Calculated properties

CaPtF₆ (P-31c, trigonal), (11-20) surface plane, F termination above 2 F
functional: DFT (r2SCAN)
energy of filled surface states above the top of the valence band: 0.26 eV
surface LUMO depth below the bulk conduction band minimum: 0.11 eV
isotropic part of the surface stress tensor (positive for tension): -0.3 N/m

KHTeOF4 (P21), (10-1) surface, ending in 2 F over Te
functional: DFT (r2SCAN)
energy of filled surface states above the top of the valence band: 0.13 eV
isotropic part of the surface stress tensor (positive for tension): 0.2 N/m

MgCrF₆ (R-3, rhombohedral), (01-12) surface plane, F termination above 2 F
functional: r2SCAN+U
energy of filled surface states above the top of the valence band: 0.36 eV
isotropic part of the surface stress tensor (positive for tension): 0.1 N/m

bixbyite Sc₂O₃, (201) surface plane, O termination above Sc, ScO₂, 2 O and O
functional: DFT (r2SCAN)
energy of filled surface states above the top of the valence band: 0.75 eV
surface LUMO depth below the bulk conduction band minimum: 0.11 eV
isotropic part of the surface stress tensor (positive for tension): -0.7 N/m

CaCl2 (P42/mnm), (110) surface, ending in Cl over Ca2Cl2
functional: r2SCAN+rVV10
energy of filled surface states above the top of the valence band: 0.47 eV
isotropic part of the surface stress tensor (positive for tension): 0.2 N/m

NdZnAsO (P4/nmm), (101) surface, ending in As over ZnO
functional: DFT (r2SCAN)
remark: 4f levels left out
energy of filled surface states above the top of the valence band: 0.18 eV
isotropic part of the surface stress tensor (positive for tension): 1.0 N/m

Sr(NO2)2·H2O (P21), (100) surface, ending in 2 O (out of O2H) over 2 N (out of N2O), O (out of N2O), N, H (out of O2H) and 2 O
functional: DFT (r2SCAN)
energy of filled surface states above the top of the valence band: 0.88 eV
isotropic part of the surface stress tensor (positive for tension): 0.0 N/m

InTaF₆ (Fm-3m, cubic), (100) surface plane, F termination above InTaF₄
functional: DFT (r2SCAN)
energy of filled surface states above the top of the valence band: 0.30 eV
isotropic part of the surface stress tensor (positive for tension): 0.1 N/m

barium fluorapatite (Ba₅(PO₄)₃F), (11-20) surface plane, half a layer of Ba₄F₂ termination above O
functional: DFT (r2SCAN)
energy of filled surface states above the top of the valence band: 0.36 eV
isotropic part of the surface stress tensor (positive for tension): 0.6 N/m

Na₂BaMg(PO₄)₂ (P-3, trigonal), (10-10) surface plane, O termination above NaPO
functional: DFT (r2SCAN)
energy of filled surface states above the top of the valence band: 0.95 eV
surface LUMO depth below the bulk conduction band minimum: 1.04 eV
isotropic part of the surface stress tensor (positive for tension): 0.7 N/m

LaMnSbO (P4/nmm, tetragonal), (100) surface plane, LaMnSbO termination above LaMnSbO
functional: DFT (r2SCAN)
energy of filled surface states above the top of the valence band: 0.40 eV
isotropic part of the surface stress tensor (positive for tension): -0.3 N/m

Sc₂(SO₄)₃ (R-3c, rhombohedral), (01-12) surface plane, O termination above SO₂
functional: DFT (r2SCAN)
energy of filled surface states above the top of the valence band: 0.39 eV
surface LUMO depth below the bulk conduction band minimum: 0.11 eV
isotropic part of the surface stress tensor (positive for tension): 0.7 N/m

BaLaAlO4 (P212121), (010) surface, ending in half a plane of La2O2 over BaO, pattern: 1 of 2 that end so
functional: DFT (r2SCAN)
energy of filled surface states above the top of the valence band: 0.10 eV
surface LUMO depth below the bulk conduction band minimum: 1.62 eV
isotropic part of the surface stress tensor (positive for tension): -0.2 N/m

Cs2MgCl4 (Pnma), (100) surface, ending in Cs over half a plane of Cl and Cs
functional: r2SCAN+rVV10
energy of filled surface states above the top of the valence band: 0.22 eV
isotropic part of the surface stress tensor (positive for tension): 0.1 N/m

FeV₂O₄ (I4₁/a, tetragonal), (110) surface plane, half a layer of Fe termination above V₂O₄
functional: r2SCAN+U
energy of filled surface states above the top of the valence band: 0.12 eV
isotropic part of the surface stress tensor (positive for tension): 0.3 N/m

Sr4ScMoO8 (P2/m), (001) surface, ending in 2 O over 2 Sr
functional: r2SCAN+U
energy of filled surface states above the top of the valence band: 0.50 eV
isotropic part of the surface stress tensor (positive for tension): 0.2 N/m

KPO₂F₂ (Pnma, orthorhombic), (100) surface plane, half a layer of F termination above K
functional: DFT (r2SCAN)
energy of filled surface states above the top of the valence band: 0.39 eV
isotropic part of the surface stress tensor (positive for tension): 0.0 N/m

SbO(SO₄) (P-1, triclinic), (001) surface plane, half a layer of Sb termination above O
functional: DFT (r2SCAN)
energy of filled surface states above the top of the valence band: 0.37 eV
surface LUMO depth below the bulk conduction band minimum: 0.50 eV
isotropic part of the surface stress tensor (positive for tension): 1.6 N/m

AgPdGaO₄ (Imma, orthorhombic), (110) surface plane, half a layer of Ag termination above 2 O
functional: DFT (r2SCAN)
energy of filled surface states above the top of the valence band: 0.13 eV
isotropic part of the surface stress tensor (positive for tension): 0.5 N/m

SrBiTaO₆ (P-31c, trigonal), (0001) surface plane, half a layer of Sr termination above 3 O
functional: DFT (r2SCAN)
energy of filled surface states above the top of the valence band: 0.14 eV
isotropic part of the surface stress tensor (positive for tension): -1.2 N/m

SrGa₂Sb₂O₇ (R32, rhombohedral), (0001) surface plane, half a layer of O termination above Sb
functional: DFT (r2SCAN)
energy of filled surface states above the top of the valence band: 0.69 eV
isotropic part of the surface stress tensor (positive for tension): 0.3 N/m

Ca7NbSi2N9 (P21/m), (101) surface, ending in N over Ca
functional: DFT (r2SCAN)
energy of filled surface states above the top of the valence band: 0.24 eV
surface LUMO depth below the bulk conduction band minimum: 1.06 eV
isotropic part of the surface stress tensor (positive for tension): 1.3 N/m

Ce₂N₂Se (P-3m1, trigonal), (0001) surface plane, half a layer of Se termination above Ce
functional: DFT (r2SCAN)
energy of filled surface states above the top of the valence band: 0.25 eV
isotropic part of the surface stress tensor (positive for tension): -0.2 N/m

C₄H₆CdClN₃O₃S (P-1, triclinic), (10-2) surface plane, H (out of O₂H) termination above 2 O (out of O₂H) and C
functional: r2SCAN+rVV10
energy of filled surface states above the top of the valence band: 1.05 eV
surface LUMO depth below the bulk conduction band minimum: 0.23 eV
isotropic part of the surface stress tensor (positive for tension): 0.3 N/m

monoclinic CaGa₂O₄, (100) surface plane, half a layer of Ca termination above O
functional: DFT (r2SCAN)
energy of filled surface states above the top of the valence band: 0.51 eV
isotropic part of the surface stress tensor (positive for tension): -0.8 N/m

KAuS₅ (Ibam, orthorhombic), (010) surface plane, half a layer of K termination above AuS₂
functional: DFT (r2SCAN)
energy of filled surface states above the top of the valence band: 0.18 eV
isotropic part of the surface stress tensor (positive for tension): -0.1 N/m

SrVHTeO₆ (P2₁/c, monoclinic), (100) surface plane, SrHO termination above O
functional: DFT (r2SCAN)
energy of filled surface states above the top of the valence band: 0.35 eV
isotropic part of the surface stress tensor (positive for tension): 1.1 N/m

KHC₂O₄ (P2₁/c, monoclinic), (10-2) surface plane, O termination above C
functional: r2SCAN+rVV10
energy of filled surface states above the top of the valence band: 0.56 eV
isotropic part of the surface stress tensor (positive for tension): -0.1 N/m

BaMg₂OsH₈ (P4₂/mmc, tetragonal), (101) surface plane, half a layer of H termination above H
functional: DFT (r2SCAN)
energy of filled surface states above the top of the valence band: 0.53 eV
isotropic part of the surface stress tensor (positive for tension): 0.3 N/m

Ba₃OS₂ (P-3m1, trigonal), (10-12) surface plane, Ba termination above S
functional: r2SCAN+rVV10
energy of filled surface states above the top of the valence band: 0.21 eV
isotropic part of the surface stress tensor (positive for tension): 0.8 N/m

LaAu₂(SO₄)₄ (C2/m, monoclinic), (100) surface plane, 2 O termination above 2 O
functional: DFT (r2SCAN)
energy of filled surface states above the top of the valence band: 0.46 eV
isotropic part of the surface stress tensor (positive for tension): -0.1 N/m

BiAsO₄ (P2₁/c, monoclinic), (010) surface plane, half a layer of O termination above O, BiO, As, O, O, As, BiO, O, 2 O and O
functional: DFT (r2SCAN)
energy of filled surface states above the top of the valence band: 0.51 eV
isotropic part of the surface stress tensor (positive for tension): 0.6 N/m